Simulation summary

- bare TiN(100) versus amorphous Al2O3 with 7.2 OH per nm², initial uptake of bis(cyclopentadienyl)dihydridomolybdenum after the inhibitor aniline (100 Pa; a full layer wherever it stays), precursor at 10 Pa: transition-state theory on r2SCAN+rVV10 (no better than guessing on published processes) (remark: this method missed its lab check on sticking probabilities; first steps on ideal surfaces, not a film's selectivity; one patch of a glass that a learned potential made; the slab has a lower form; this approach missed its lab check on selectivity; uptake on TiN(100) is rough) log10 of the uptake rate on TiN(100) over that on Al2O3 (150 °C) -40.6